Computed values

binary-encounter-Bethe (BEB) theory on Hartree-Fock orbitals with an ωB97M-V threshold gives gaseous ZnMe(OH) (name: hydroxo(methyl)zinc) (remark: not checked against measurements) a 12 eV total electron ionisation (EI) cross-section of 0.145 Å², a 15 eV total electron ionisation (EI) cross-section of 0.775 Å², a 20 eV total electron ionisation (EI) cross-section of 2.31 Å², a 30 eV total electron ionisation (EI) cross-section of 4.61 Å², a 50 eV total electron ionisation (EI) cross-section of 6.73 Å² and a 70 eV total electron ionisation (EI) cross-section of 7.38 Å².
binary-encounter-Bethe (BEB) theory on Hartree-Fock orbitals with an ωB97M-V threshold predicts that gaseous C3H8 (name: propane) (remark: not checked against measurements; its ionization threshold is unsure) has a 12 eV total electron ionisation (EI) cross-section of 0.0250 Å², a 15 eV total electron ionisation (EI) cross-section of 0.649 Å², a 20 eV total electron ionisation (EI) cross-section of 2.56 Å², a 30 eV total electron ionisation (EI) cross-section of 5.48 Å², a 50 eV total electron ionisation (EI) cross-section of 7.97 Å² and a 70 eV total electron ionisation (EI) cross-section of 8.51 Å².